{"formula": "bare Co(0001) versus amorphous SiO2 with 4.1 OH per nm²", "case": "initial uptake of tricarbonyl(trimethylenemethane)ruthenium after the inhibitor acetylacetone (enol) (100 Pa; a full layer wherever it stays), precursor at 10 Pa", "xc": "transition-state theory on optB88-vdW//r²SCAN+rVV10 (no better than guessing on published processes)", "remark": "r2SCAN+rVV10 missed its lab check on sticking probabilities; first steps on ideal surfaces, not a film's selectivity; one patch of a glass that a learned potential made; the limits are for a further step that takes 1 s or no time; the reference surface relaxed to a lower form; the slab has a lower form; this approach missed its lab check on selectivity; uptake on Co(0001) is rough", "lower bound on the orders of magnitude by which uptake is faster on Co(0001) than on SiO₂ at 150 °C": -11.3, "lower bound on the orders of magnitude by which uptake is faster on Co(0001) than on SiO₂ at 250 °C": -11.9, "lower bound on the orders of magnitude by which uptake is faster on Co(0001) than on SiO₂ at 350 °C": -10.4, "upper limit of the common logarithm of the uptake rate on Co(0001) divided by that on SiO₂, 150 °C": -10.2, "upper limit of the common logarithm of the uptake rate on Co(0001) divided by that on SiO₂, 250 °C": -6.1, "upper limit of the common logarithm of the uptake rate on Co(0001) divided by that on SiO₂, 350 °C": -3.0}